[GW (G0W0@PBE)] zinc-blende AlP, strained +0.75% in shear between [110] and [001]: theoretical E_gap = 2.31 eV; vs experiment: unstrained AlP (F-43m): band gap = 2.5 eV (0 K)
[PBE+D3(BJ)] Ag2FCl in P4/mmm, No. 123, using the Na2FCl cell parameters (remark: doubtful: the gap is so narrow that the bands may be crossed or inverted): theoretical E_gap = 0.12 eV
[r2SCAN] K2PtC2 in P-3m1, No. 164, under biaxial strain of +4.5% in the (11-20) plane: theoretical E_gap = 1.27 eV
[PBE] LiBiPb2O6 in P4/mmm, No. 123: theoretical E_gap = 0.00 eV
[HSEsol] CdO in Fm-3m, No. 225: theoretical E_gap = 0.70 eV; vs experiment: optical gap = 2.29 eV (polycrystal, direct, Burstein-shifted, electron concentration 0.9 to 1.6e20 cm-3, photocurrent quantum yield spectra)
[PBEsol] InS, two-dimensional (2D) nanosheet, uniaxially strained by +1.5% along a shortest lattice vector: theoretical E_gap = 1.81 eV
[PBE+D3(BJ)] TaS2 in P63/mmc, No. 194, using the TaSe2 cell parameters: theoretical E_gap = 0.00 eV
[PBE] Ga5N4As in R3m: theoretical E_gap = 0.00 eV
[r2SCAN+rVV10] ScBiSe2Te in R3m: theoretical E_gap = 1.04 eV
[HSE06] zinc-blende MgS: theoretical E_gap = 4.44 eV
[PBE] SrAgBi in P63/mmc, No. 194, strained +1.12% in shear between [11-20] and [0001]: theoretical E_gap = 0.00 eV
[PBE+SOC] LuYAl2O6 in P-3m1, No. 164 (remark: doubtful): theoretical E_gap = 3.59 eV
[HSE06@PBE] Zn4HfSiO8 in I-4: theoretical E_gap = 4.29 eV
[HSE06+D3(BJ)] MgZnH3F in Amm2, No. 38: theoretical E_gap = 2.81 eV
[PBE] HfZr2TiO8 in C222, No. 21: theoretical E_gap = 3.06 eV
[PBEsol] Ta3NbO10 in Pmm2, +3% uniaxial strain along [001]: theoretical E_gap = 1.74 eV